LAK on r2SCAN geometries predicts that an O atom (bonded to 2 In and 1 Ga; 3.31 Å from the defect) at an O vacancy holding one H (charge +1; as H on metal; the missing O was bonded to 2 Ga and 1 Zn; nearest metals Ga at 1.8 Å, Zn at 2.0 Å, Ga at 2.8 Å, In at 2.9 Å and In at 3.4 Å) in a-InGaZnO4 (remark: such values missed their lab check; a learned potential made the glass; includes a lasting rearrangement of the glass) has a quadrupole coupling C_Q of ¹⁷O of 5.67 MHz.